Ti4WCo5 (P4/mmm)
functional: r2SCAN
W spin moment magnitude (with SOC): 0.35 Bohr magnetons
total spin moment (SOC included): 6.16 μB per formula unit

Na2LiMnCO7P (No. 11)
functional: r2SCAN+U
calculated smallest direct band-gap energy E_g,dir: 4.19 eV

TiNiTl2O6 (No. 12)
functional: r2SCAN+U
ΔE to next VB (same spin): 0.28 eV

C10H12Br7Mo3S8 (No. 2)
functional: r2SCAN+rVV10
atomic volume: 16.9 Å3/atom

C16H22N2O5 (No. 1)
functional: r2SCAN+rVV10 shifted to the HSE06 gap
refractive index at 589 nm at 43° to the c axis: 1.54
refractive index n at 30° from [100] (λ = 589 nm): 1.78
real part of the refractive index at 589 nm with the electric field 46° off the b axis: 1.82

Zn2KRb2F7 (No. 139)
functional: r2SCAN + SOC
spin-splitting energy ΔE (VB): 0.00 meV
linear-in-k valence-band spin-splitting parameter: 0.00 eV Å
conduction-band spin splitting: 0.00 meV
conduction-band spin-splitting coefficient α: 0.00 eV Å

PmNdO2S (No. 156)
functional: HSE06
remark: 4f levels left out
calculated energy band gap: 3.95 eV

ZrSbSe (No. 71)
functional: r2SCAN
interband imaginary permittivity ε″ at 0.5 eV: 33
interband imaginary permittivity ε″ at 0.75 eV: 13
interband imaginary permittivity ε″ at 1 eV: 11
interband imaginary permittivity ε″ at 1.25 eV: 12
interband imaginary permittivity ε″ at 1.5 eV: 20
interband imaginary permittivity ε″ at 2 eV: 15